First-principles data

At the ωB97M-V/SMD//B3LYP-D4 with no outer waters level, aqueous [Si(C2H4NO2)(OH)5]²⁻ (octahedral, singlet, ligand bound by 1 amine N; ligand, in any protonation state: glycinate) shows a Wiberg bond index between Si and the amine N of the ligand of 0.31, a minimum Si–OH Wiberg bond order of 0.55 and a maximum Si–OH Wiberg bond index of 0.58.